Sn substituting for Ga together with added F near the amorphous SiO2/amorphous InGaZnO4 interface (structural model 2), in the amorphous InGaZnO4, 3.9 Å away from interface 1 by r2SCAN (remark: one site in one model; not checked against measurements) => passivation reaction energy at the midgap Fermi level of amorphous InGaZnO4, chemical potential set by F2 molecules (negative if exothermic) -1.84 eV, passivation reaction energy with HF as source and 1/2 H2 as by-product, E_F at mid-gap of amorphous InGaZnO4 (negative if exothermic) 0.98 eV
O vacancy with 2 added F atoms near the amorphous Al2O3/amorphous InGaZnO4 interface, in the amorphous InGaZnO4, 1.6 Å away from interface 2 by HISS (remark: one site in one model; includes a wider rearrangement of the stack; a lower structure may be missing; not checked against measurements) => passivation reaction energy at the midgap Fermi level of amorphous InGaZnO4, chemical potential set by F2 molecules (negative if exothermic) -4.46 eV, passivation reaction energy using 2 HF as the source and giving off H2 (negative for exothermic), with E_F at mid-gap of amorphous InGaZnO4 1.62 eV
an O vacancy with added F near the interface of amorphous HfO2 on amorphous In2O3, 0.6 Å into the amorphous In2O3 from interface 1 by HSE06 (remark: one site in one model; a lower structure may be missing; not checked against measurements) => passivation reaction energy at the midgap Fermi level of amorphous In2O3, chemical potential set by F2 molecules (negative if exothermic) -2.79 eV, passivation reaction energy with HF as source and 1/2 H2 as by-product, E_F at mid-gap of amorphous In2O3 (negative if exothermic) 0.11 eV
a C dangling bond (backed by three Si) with added F near the interface of SiO2 on the polar faces of 4H-SiC, 1.0 Å into the 4H-SiC from interface 2, the C face, (000-1), of 4H-SiC against SiO2 by r2SCAN (remark: one site in one model; the site was built around H, so may be tight; a lower structure may be missing; not checked against measurements) => ΔE_r for passivation at E_F = (E_c + E_v)/2 of 4H-SiC (atoms exchanged with F2 molecules, negative = exothermic) -3.00 eV, passivation reaction energy (negative if exothermic) from HF, releasing 1/2 H2 (Fermi level at mid-gap of 4H-SiC) -0.18 eV
O vacancy with 2 added F atoms near the amorphous HfO2/amorphous InGaZnO4 interface, in the amorphous InGaZnO4, 0.8 Å away from interface 1 by HSE06 (remark: one site in one model; a nearby site is lower; a lower state of another sort isn't counted; includes a wider rearrangement of the stack; a lower structure may be missing; not checked against measurements) => passivation reaction energy at the midgap Fermi level of amorphous InGaZnO4, chemical potential set by F2 molecules (negative if exothermic) -4.18 eV, passivation reaction energy using 2 HF as the source and giving off H2 (negative for exothermic), with E_F at mid-gap of amorphous InGaZnO4 1.63 eV
oxygen-vacancy–fluorine complex near the interface of an amorphous Al2O3 film on amorphous InGaZn4O7, in the amorphous Al2O3, 5.2 Å away from interface 1 by HSE06 (remark: one site in one model; a nearby site is lower; a lower state of another sort isn't counted; includes a wider rearrangement of the stack; a lower structure may be missing; not checked against measurements) => passivation reaction energy at the midgap Fermi level of amorphous InGaZn4O7, chemical potential set by F2 molecules (negative if exothermic) -2.92 eV, passivation reaction energy with HF as source and 1/2 H2 as by-product, E_F at mid-gap of amorphous InGaZn4O7 (negative if exothermic) -0.01 eV
an O vacancy with added 2 F near the interface of amorphous HfO2 on amorphous In3GaZn2O8, 0.1 Å into the amorphous HfO2 from interface 1 by HISS (remark: one site in one model; a lower structure may be missing; not checked against measurements) => passivation reaction energy at the midgap Fermi level of amorphous In3GaZn2O8, chemical potential set by F2 molecules (negative if exothermic) -5.29 eV, passivation reaction energy using 2 HF as the source and giving off H2 (negative for exothermic), with E_F at mid-gap of amorphous In3GaZn2O8 0.79 eV
O vacancy with added 2 F near the interface of SiO2 on Si(001) (model 2), in the amorphous SiO2, 0.2 Å away from interface 1 by HSE06 (remark: one site in one model; not checked against measurements) => energy of passivation with F2 molecules as the source or sink of atoms (E_F midway between the Si VBM and CBM, negative if exothermic) -8.67 eV, passivation reaction energy (negative if exothermic) from 2 HF, releasing H2 (Fermi level at mid-gap of Si) -2.86 eV